bilayer of MoSSe (Se-Mo-S from the bottom) over MoSSe (S-Mo-Se from the bottom) along the sliding path from AbA BcB to AbA CaC, at -4% biaxial strain, sites lettered from the bottom, anions in capitals by LDA (remark: the same calculation in r2SCAN+rVV10 missed its lab check) => FK-model width of a shear domain boundary 4.61 nm